Calculations on a surface In atom (bonded to 5 O, and to N of the adsorbate; 1.1 Å below the adsorbate-free surface's top heavy atom; one of 2 alike) beside the adsorbed product of the step O-H* + Ti(NMe2)4 → O-Ti(NMe2)3* + HNMe2 on hydroxylated bixbyite In2O3(111), with 3.4 bridging OH per nm² (coverage 0.56 per nm²) with PBEsol ΔSCF on r2SCAN+rVV10 geometries (remark: its lab check passed, but had no case like this; the product may have lower forms) yield an In 3d5/2 BE shift from the substrate signal of -0.12 eV. With HSE06 ΔSCF on r2SCAN+rVV10 geometries, we obtain for a surface In atom (bonded to 3 P, and to F of the adsorbate; 0.3 Å below the adsorbate-free surface's top heavy atom) beside the adsorbed product of the step WF6 → WF5* + F* on clean InP(110) (at a coverage of 0.68/nm²) (remark: its lab check passed, but had no case like this; the product may have lower forms) an In 3d5/2 BE shift from the substrate signal of -0.02 eV.